Relaxed structures from a DFT study of Zn on Ga's site at the Ga core of the 30° Shockley partial in GaSb (F-43m)

They can include metastable forms and reference structures, such as a clean host or a free molecule. Learned potentials proposed many of the starting structures, and made any amorphous part.

The defect in the dipole's cell (Ga287Sb288Zn, charge -1), relaxed in r2SCAN:
576
Lattice="23.1983 -21.2788 1.0439 21.9976 21.2788 -0.9209 0 0 17.3492" pbc="T T T"
Sb 13.517 10.189 -0.391
Ga 31.075 11.065 -0.312
Sb 18.607 6.639 -0.198
Sb 26.132 6.621 -0.164
Ga 21.118 7.514 -0.163
Ga 28.627 7.501 -0.222
Sb 21.086 10.168 -0.176
Sb 28.593 10.153 -0.226
Ga 23.592 11.047 -0.17
Ga 16.043 11.07 -0.249
Sb 16.06 13.729 -0.22
Ga 26.091 14.587 -0.163
Sb 23.711 3.083 -0.079
Ga 18.674 3.986 -0.127
Ga 26.206 3.968 -0.106
Sb 23.591 13.704 -0.132
Ga 18.583 14.605 -0.144
Sb 26.119 17.243 -0.083
Sb 18.643 17.262 -0.055
Ga 21.165 18.149 -0.026
Sb 14.019 -0.48 0.149
Ga 23.831 0.43 0.05
Ga 16.462 0.453 0.057
Ga 14.037 -3.142 0.305
Ga 29.067 -3.101 0.259
Sb 34.247 -3.861 0.409
Ga 11.609 -6.827 0.502
Ga 34.195 -6.528 0.521
Sb 11.628 -4.213 0.51
Sb 9.078 -7.582 0.642
Ga 6.606 -3.131 0.774
Zn 36.757 -3.037 0.921
Sb 6.649 -0.452 0.935
Ga 4.211 0.48 1.048
Sb 44.589 -0.461 1.184
Ga 42.107 0.433 1.249
Sb 4.565 3.122 1.306
Sb 36.947 -0.435 1.443
Ga 7.12 3.992 1.375
Sb 7.179 6.653 1.477
Ga 37.318 4.054 1.625
Sb 37.354 6.694 1.661
Ga 9.716 7.509 1.689
Ga 12.258 11.121 1.747
Sb 12.36 3.048 1.83
Sb 34.829 3.229 1.83
Ga 32.363 7.562 1.8
Sb 32.342 10.202 1.828
Ga 14.867 3.981 1.947
Sb 14.812 6.64 1.86
Sb 29.889 6.631 1.937
Sb 17.311 10.18 1.933
Sb 10.367 -0.672 2.005
Ga 29.954 3.974 2.004
Sb 22.376 6.624 2.015
Ga 17.331 7.522 1.955
Ga 24.878 7.503 2.006
Sb 24.843 10.157 1.994
Ga 27.342 11.036 1.951
Ga 19.826 11.058 1.99
Sb 19.837 13.715 2.027
Sb 27.332 13.687 1.985
Ga 22.347 14.597 2.048
Sb 32.542 -0.438 2.132
Sb 19.944 3.092 2.066
Sb 27.467 3.084 2.065
Ga 22.447 3.971 2.077
Sb 22.398 17.254 2.135
Ga 24.904 18.15 2.113
Sb 25.134 -0.455 2.209
Ga 20.098 0.443 2.241
Ga 27.629 0.43 2.166
Sb 17.61 -0.448 2.287
Ga 12.735 0.441 2.262
Sb 20.258 -18.175 2.385
Ga 22.758 -17.271 2.351
Sb 22.83 -14.614 2.431
Ga 25.34 -13.726 2.441
Ga 22.83 -6.641 2.438
Sb 22.769 -3.987 2.368
Ga 17.754 -3.101 2.394
Ga 25.272 -3.108 2.371
Ga 17.846 -13.707 2.497
Sb 17.852 -11.057 2.522
Sb 25.367 -11.068 2.472
Ga 20.35 -10.176 2.473
Ga 27.882 -10.186 2.517
Sb 20.328 -7.523 2.455
Sb 27.877 -7.527 2.49
Ga 15.313 -6.661 2.536
Sb 15.273 -4.006 2.482
Sb 30.351 -3.976 2.474
Ga 32.869 -3.069 2.492
Ga 30.394 -6.636 2.567
Ga 10.336 -3.262 2.616
Ga 34.845 0.709 2.635
Sb 32.944 -11.091 2.68
Ga 12.849 -10.221 2.663
Sb 12.834 -7.578 2.695
Sb 35.485 -7.481 2.722
Ga 7.825 -6.714 2.828
Sb 7.841 -4.071 2.888
Ga 38.02 -6.615 2.992
Sb 38.053 -3.968 3.031
Ga 8.11 0.455 2.994
Ga 40.588 -3.143 3.181
Sb 3.047 -0.46 3.221
Ga 0.571 0.451 3.287
Sb 40.882 -0.48 3.408
Ga 38.417 0.402 3.498
Sb 8.431 3.07 3.529
Sb 38.541 3.091 3.741
Ga 36.112 7.56 3.849
Ga 10.998 3.889 3.921
Sb 10.995 6.579 3.891
Sb 13.518 10.188 3.944
Ga 33.628 4.174 3.99
Sb 33.59 6.781 3.984
Ga 13.516 7.51 4.002
Ga 31.094 11.053 4.022
Sb 18.6 6.631 4.14
Ga 28.638 7.514 4.111
Sb 28.599 10.166 4.109
Ga 16.043 11.064 4.093
Sb 16.061 13.725 4.121
Sb 16.152 3.093 4.16
Sb 31.213 3.088 4.157
Ga 18.668 3.976 4.214
Ga 26.209 3.967 4.228
Sb 26.143 6.622 4.17
Ga 21.112 7.51 4.175
Sb 21.087 10.166 4.159
Ga 23.595 11.049 4.167
Sb 23.603 13.707 4.202
Ga 18.583 14.599 4.203
Ga 26.107 14.594 4.172
Sb 26.156 17.254 4.249
Ga 31.288 0.403 4.303
Sb 23.716 3.086 4.255
Sb 18.645 17.256 4.298
Ga 21.159 18.149 4.323
Sb 21.395 -0.45 4.395
Sb 28.813 -0.457 4.389
Ga 16.294 0.448 4.426
Ga 23.883 0.435 4.371
Sb 23.995 -18.163 4.512
Ga 26.516 -17.261 4.527
Ga 21.509 -3.103 4.527
Sb 13.792 -0.474 4.544
Ga 19.019 -17.271 4.573
Sb 19.084 -14.613 4.646
Sb 26.594 -14.604 4.613
Ga 21.581 -13.724 4.608
Sb 21.598 -11.066 4.639
Ga 24.104 -10.183 4.636
Sb 24.088 -7.527 4.617
Ga 26.599 -6.65 4.643
Ga 19.075 -6.643 4.626
Sb 19.018 -3.991 4.56
Sb 26.541 -3.995 4.565
Ga 14.009 -3.124 4.645
Ga 29.049 -3.103 4.603
Ga 29.117 -13.722 4.678
Sb 29.157 -11.058 4.7
Ga 16.604 -10.18 4.702
Sb 16.582 -7.531 4.691
Sb 34.259 -3.871 4.748
Sb 14.119 -11.085 4.797
Ga 31.684 -10.171 4.82
Sb 31.703 -7.496 4.762
Ga 11.546 -6.651 4.849
Ga 34.227 -6.554 4.853
Sb 11.523 -3.98 4.862
Sb 9.072 -7.576 4.979
Ga 6.667 -3.143 5.104
Ga 36.85 -3.094 5.224
Sb 6.915 -0.476 5.212
Ga 34.905 0.7 5.152
Ga 4.414 0.453 5.338
Sb 44.508 -0.46 5.557
Ga 42.027 0.443 5.633
Sb 4.593 3.111 5.632
Sb 37.185 -0.467 5.688
Ga 7.135 3.983 5.693
Sb 7.191 6.648 5.801
Ga 37.345 4.062 5.921
Sb 37.362 6.699 5.996
Ga 9.723 7.506 6.019
Sb 34.876 3.195 6.076
Ga 12.259 11.108 6.085
Sb 12.321 3.029 6.187
Sb 14.799 6.623 6.202
Ga 32.354 7.576 6.187
Sb 32.339 10.212 6.189
Ga 14.847 3.957 6.292
Ga 29.943 3.98 6.303
Sb 22.379 6.624 6.349
Sb 29.882 6.636 6.277
Ga 17.323 7.507 6.294
Ga 24.881 7.501 6.337
Sb 17.311 10.165 6.268
Sb 24.843 10.154 6.33
Ga 19.828 11.046 6.326
Ga 27.341 11.031 6.291
Sb 27.327 13.681 6.329
Sb 32.755 -0.379 6.408
Sb 19.95 3.091 6.4
Sb 27.459 3.086 6.406
Ga 22.451 3.971 6.413
Sb 19.846 13.704 6.361
Ga 22.356 14.593 6.38
Ga 24.919 18.155 6.438
Ga 20.125 0.443 6.536
Ga 27.579 0.431 6.548
Sb 22.415 17.251 6.464
Sb 17.644 -0.453 6.557
Sb 25.099 -0.458 6.576
Sb 20.245 -18.168 6.727
Ga 22.752 -17.267 6.693
Sb 22.765 -3.989 6.712
Ga 17.755 -3.106 6.718
Ga 25.267 -3.11 6.713
Sb 22.826 -14.61 6.77
Ga 17.854 -13.706 6.829
Ga 25.335 -13.717 6.781
Sb 25.369 -11.059 6.809
Ga 20.351 -10.175 6.814
Sb 20.325 -7.522 6.8
Sb 27.889 -7.515 6.826
Ga 22.826 -6.643 6.78
Sb 15.275 -4.01 6.801
Sb 30.381 -3.955 6.801
Ga 32.903 -3.018 6.834
Ga 12.567 0.424 6.763
Sb 17.854 -11.056 6.862
Ga 27.887 -10.176 6.856
Ga 15.319 -6.664 6.862
Ga 30.41 -6.62 6.901
Sb 32.945 -11.094 7.017
Ga 12.849 -10.224 6.964
Sb 12.838 -7.583 6.96
Sb 35.475 -7.493 7.072
Ga 10.306 -3.258 7.141
Ga 7.819 -6.726 7.172
Ga 38.008 -6.646 7.33
Sb 7.818 -4.085 7.261
Sb 38.046 -3.983 7.439
Ga 40.59 -3.118 7.519
Sb 3.106 -0.452 7.482
Ga 7.937 0.481 7.5
Ga 0.628 0.454 7.566
Sb 10.29 -0.665 7.753
Sb 40.763 -0.452 7.799
Ga 38.271 0.477 7.94
Sb 8.392 3.093 7.886
Sb 38.509 3.138 8.088
Sb 10.985 6.586 8.233
Ga 36.109 7.564 8.185
Ga 10.976 3.9 8.271
Ga 33.646 4.003 8.298
Sb 33.625 6.662 8.307
Ga 13.51 7.508 8.341
Sb 13.517 10.184 8.283
Sb 28.593 10.153 8.449
Ga 16.046 11.055 8.425
Ga 31.075 11.066 8.365
Sb 16.171 3.089 8.495
Sb 31.179 3.115 8.483
Ga 18.675 3.983 8.548
Sb 18.609 6.634 8.476
Sb 26.131 6.621 8.511
Ga 21.119 7.511 8.512
Ga 28.627 7.501 8.453
Sb 21.089 10.165 8.498
Ga 23.595 11.045 8.504
Sb 16.071 13.718 8.454
Sb 23.595 13.701 8.543
Ga 18.594 14.596 8.531
Ga 26.094 14.587 8.512
Ga 31.413 0.47 8.552
Sb 23.71 3.083 8.596
Ga 26.205 3.968 8.568
Sb 26.123 17.243 8.591
Sb 18.659 17.254 8.621
Ga 21.18 18.151 8.65
Sb 21.34 -0.451 8.745
Sb 28.916 -0.448 8.687
Ga 23.831 0.43 8.724
Ga 16.462 0.452 8.732
Sb 24.009 -18.162 8.841
Sb 14.019 -0.48 8.824
Ga 19.015 -17.272 8.919
Ga 26.528 -17.263 8.852
Sb 26.599 -14.606 8.941
Ga 21.578 -13.725 8.949
Sb 19 -3.988 8.9
Sb 26.556 -3.986 8.898
Ga 21.494 -3.103 8.865
Ga 29.071 -3.099 8.933
Sb 19.077 -14.613 8.987
Ga 29.125 -13.733 9.009
Sb 21.601 -11.067 8.977
Sb 29.158 -11.066 9.035
Ga 16.592 -10.186 9.04
Ga 24.107 -10.181 8.975
Sb 16.565 -7.533 9.031
Sb 24.096 -7.524 8.953
Ga 19.059 -6.642 8.965
Ga 26.608 -6.643 8.978
Ga 14.036 -3.143 8.979
Sb 14.094 -11.065 9.135
Sb 31.695 -7.499 9.103
Sb 34.229 -3.875 9.102
Ga 31.683 -10.176 9.158
Ga 11.609 -6.827 9.177
Ga 34.216 -6.56 9.204
Sb 11.627 -4.213 9.184
Sb 9.078 -7.581 9.317
Ga 6.609 -3.131 9.449
Ga 36.779 -3.041 9.602
Sb 6.649 -0.452 9.61
Ga 4.212 0.48 9.724
Sb 44.593 -0.46 9.859
Ga 42.114 0.44 9.925
Sb 4.565 3.122 9.981
Ga 7.12 3.991 10.049
Sb 36.938 -0.396 10.089
Sb 7.179 6.652 10.152
Ga 37.318 4.048 10.301
Sb 37.353 6.689 10.335
Ga 9.716 7.505 10.364
Ga 12.258 11.104 10.425
Sb 12.36 3.047 10.505
Sb 34.833 3.213 10.503
Sb 14.812 6.638 10.535
Ga 32.363 7.56 10.476
Sb 32.341 10.201 10.503
Ga 14.867 3.98 10.622
Sb 29.889 6.631 10.612
Ga 17.333 7.516 10.628
Sb 17.314 10.173 10.606
Ga 27.342 11.036 10.626
Sb 10.367 -0.673 10.68
Sb 19.944 3.091 10.741
Sb 27.466 3.085 10.74
Ga 29.952 3.974 10.679
Sb 22.376 6.624 10.69
Ga 24.878 7.503 10.681
Sb 24.844 10.156 10.67
Ga 19.829 11.054 10.663
Sb 19.842 13.711 10.703
Sb 27.332 13.687 10.661
Ga 22.351 14.595 10.722
Sb 32.522 -0.442 10.806
Ga 27.626 0.43 10.841
Ga 22.447 3.97 10.752
Sb 22.405 17.252 10.811
Ga 24.909 18.15 10.787
Sb 25.132 -0.456 10.883
Ga 12.736 0.44 10.936
Ga 20.098 0.443 10.916
Ga 22.762 -17.269 11.026
Sb 22.767 -3.988 11.041
Ga 25.27 -3.108 11.044
Sb 17.61 -0.448 10.962
Sb 20.26 -18.171 11.06
Sb 22.831 -14.613 11.105
Ga 25.341 -13.726 11.115
Sb 25.367 -11.067 11.146
Ga 20.349 -10.178 11.148
Sb 20.327 -7.524 11.129
Ga 22.828 -6.642 11.112
Sb 30.355 -3.979 11.147
Ga 17.753 -3.101 11.069
Ga 17.846 -13.712 11.171
Sb 17.851 -11.061 11.196
Ga 27.883 -10.186 11.192
Sb 27.878 -7.527 11.164
Ga 15.313 -6.661 11.211
Ga 30.395 -6.638 11.247
Sb 15.272 -4.006 11.157
Ga 32.872 -3.061 11.209
Ga 12.848 -10.221 11.338
Ga 10.337 -3.262 11.291
Ga 34.813 0.698 11.344
Sb 32.942 -11.094 11.357
Sb 12.834 -7.578 11.37
Sb 35.478 -7.497 11.412
Ga 7.825 -6.713 11.503
Sb 7.842 -4.07 11.564
Ga 38.015 -6.653 11.656
Sb 38.062 -3.993 11.742
Ga 8.11 0.454 11.669
Ga 40.612 -3.133 11.845
Sb 3.047 -0.46 11.896
Ga 0.571 0.452 11.966
Sb 40.886 -0.476 12.082
Ga 38.415 0.382 12.198
Sb 8.431 3.07 12.204
Sb 38.537 3.079 12.414
Ga 36.111 7.557 12.523
Ga 10.998 3.888 12.596
Sb 10.995 6.578 12.566
Sb 13.517 10.184 12.624
Ga 33.63 4.162 12.665
Sb 33.59 6.772 12.657
Ga 13.516 7.507 12.677
Ga 31.094 11.054 12.697
Sb 16.152 3.093 12.835
Sb 31.21 3.084 12.833
Sb 18.599 6.631 12.816
Sb 26.143 6.622 12.846
Ga 28.637 7.514 12.787
Sb 21.087 10.166 12.835
Sb 28.599 10.166 12.785
Ga 23.594 11.049 12.842
Ga 16.043 11.061 12.76
Sb 16.061 13.72 12.795
Ga 26.107 14.594 12.847
Sb 23.716 3.086 12.93
Ga 18.668 3.976 12.889
Ga 26.208 3.967 12.904
Ga 21.112 7.51 12.851
Sb 23.603 13.707 12.878
Ga 18.582 14.598 12.874
Sb 26.157 17.254 12.925
Ga 23.882 0.434 13.046
Ga 31.282 0.4 12.989
Sb 18.641 17.255 12.975
Ga 21.156 18.148 12.992
Sb 21.395 -0.451 13.07
Sb 28.807 -0.459 13.064
Ga 16.294 0.448 13.101
Sb 23.996 -18.163 13.188
Ga 26.516 -17.262 13.202
Sb 19.017 -3.991 13.235
Sb 26.537 -3.997 13.235
Ga 21.509 -3.103 13.201
Sb 13.792 -0.474 13.219
Ga 19.018 -17.278 13.25
Sb 19.081 -14.618 13.321
Sb 26.593 -14.605 13.288
Ga 21.579 -13.727 13.283
Sb 21.596 -11.069 13.313
Ga 24.102 -10.185 13.311
Sb 24.086 -7.529 13.29
Ga 26.596 -6.652 13.317
Ga 19.075 -6.644 13.3
Ga 14.009 -3.123 13.32
Ga 29.044 -3.106 13.277
Ga 29.117 -13.723 13.354
Sb 29.156 -11.059 13.375
Ga 16.604 -10.183 13.376
Sb 16.582 -7.533 13.365
Sb 31.7 -7.499 13.441
Sb 34.25 -3.875 13.448
Sb 14.118 -11.087 13.471
Ga 31.682 -10.174 13.498
Ga 11.546 -6.651 13.524
Ga 34.224 -6.559 13.546
Sb 11.523 -3.98 13.537
Sb 9.072 -7.576 13.654
Ga 6.667 -3.143 13.78
Ga 36.838 -3.105 13.937
Sb 6.915 -0.476 13.886
Ga 34.904 0.681 13.859
Ga 4.413 0.452 14.013
Sb 44.502 -0.461 14.233
Ga 42.018 0.439 14.326
Sb 4.592 3.11 14.307
Sb 37.187 -0.476 14.388
Ga 7.134 3.983 14.368
Sb 7.19 6.647 14.477
Ga 37.344 4.056 14.599
Sb 37.361 6.695 14.669
Ga 9.722 7.506 14.695
Sb 34.875 3.187 14.754
Ga 12.256 11.114 14.762
Sb 12.321 3.029 14.862
Sb 14.799 6.623 14.879
Ga 32.355 7.574 14.858
Sb 17.307 10.171 14.944
Sb 32.339 10.21 14.861
Ga 14.847 3.958 14.967
Ga 29.943 3.979 14.98
Sb 22.378 6.625 15.025
Sb 29.882 6.635 14.951
Ga 17.321 7.512 14.968
Ga 24.88 7.502 15.013
Sb 24.842 10.155 15.006
Ga 27.34 11.031 14.966
Ga 19.825 11.051 15
Sb 19.841 13.708 15.038
Sb 27.326 13.682 15.005
Sb 32.744 -0.4 15.086
Sb 19.95 3.092 15.076
Sb 27.459 3.084 15.08
Ga 22.451 3.971 15.088
Ga 22.351 14.595 15.054
Sb 22.408 17.252 15.138
Ga 24.914 18.155 15.112
Sb 17.644 -0.453 15.232
Ga 20.125 0.443 15.211
Ga 27.58 0.429 15.226
Sb 25.099 -0.459 15.251
Sb 20.243 -18.171 15.406
Ga 22.749 -17.269 15.369
Sb 22.824 -14.612 15.446
Sb 22.765 -3.99 15.386
Ga 17.756 -3.106 15.393
Ga 25.267 -3.111 15.387
Ga 12.568 0.425 15.438
Ga 17.853 -13.708 15.504
Ga 25.333 -13.719 15.455
Sb 17.853 -11.058 15.537
Sb 25.366 -11.062 15.483
Ga 20.35 -10.177 15.488
Ga 27.883 -10.179 15.531
Sb 20.325 -7.523 15.474
Sb 27.883 -7.519 15.5
Ga 15.32 -6.664 15.536
Ga 22.826 -6.644 15.454
Sb 15.276 -4.011 15.476
Sb 30.366 -3.96 15.47
Ga 32.886 -3.043 15.547
Ga 12.849 -10.224 15.638
Sb 12.838 -7.583 15.634
Ga 30.403 -6.624 15.579
Sb 32.944 -11.095 15.694
Sb 35.476 -7.491 15.758
Ga 7.819 -6.725 15.847
Ga 10.306 -3.257 15.816
Sb 7.817 -4.085 15.936
Ga 38.012 -6.625 15.993
Sb 38.018 -3.986 16.143
Ga 40.552 -3.134 16.184
Sb 3.103 -0.453 16.156
Ga 0.624 0.451 16.241
Ga 7.937 0.481 16.175
Sb 10.29 -0.665 16.428
Sb 40.743 -0.462 16.479
Sb 8.392 3.093 16.561
Ga 38.251 0.482 16.667
Sb 38.512 3.143 16.763
Ga 10.976 3.901 16.946
Sb 10.985 6.587 16.908
Ga 36.11 7.564 16.859
Ga 33.645 4.007 16.974
Sb 33.626 6.665 16.979
Ga 13.509 7.513 17.016
Ga 31.42 0.468 17.235
Sb 16.171 3.09 17.17
Sb 31.18 3.113 17.157
Sb 21.34 -0.451 17.42
Sb 28.92 -0.449 17.363
Sb 24.006 -18.164 17.516
Ga 26.525 -17.265 17.527
Ga 21.496 -3.103 17.54
Ga 19.014 -17.267 17.596
Sb 26.597 -14.609 17.616
Ga 21.578 -13.723 17.624
Sb 24.095 -7.524 17.628
Ga 19.06 -6.642 17.64
Sb 19.002 -3.987 17.575
Sb 26.553 -3.986 17.573
Sb 19.078 -14.61 17.663
Ga 29.122 -13.735 17.683
Sb 21.602 -11.066 17.652
Sb 29.154 -11.07 17.709
Ga 16.592 -10.185 17.714
Ga 24.107 -10.18 17.65
Sb 16.566 -7.533 17.706
Ga 26.607 -6.643 17.653
Sb 14.095 -11.065 17.809
Ga 31.676 -10.178 17.833
Sb 31.69 -7.506 17.776
